Simulation summary

The band of the antisymmetric C-H stretch of CH3 bonded to C (the lower in wavenumber of 2 such; one mode per cell) at the reacting site after the step O-MoCl4* + BEt3 → O-MoEtCl3* + BEt2Cl (earlier: MoCl5 binds at O-H and loses Cl as HCl) on (101)-oriented alpha-cristobalite SiO2 with 4.9 Q3 Si-OH surface sites per nm² (1.6 nm² surface cell) was studied in PBEsol (remark: such values missed their lab check in r2SCAN+rVV10; the product may have lower forms), where its harmonic wavenumber equals 2969 cm-1.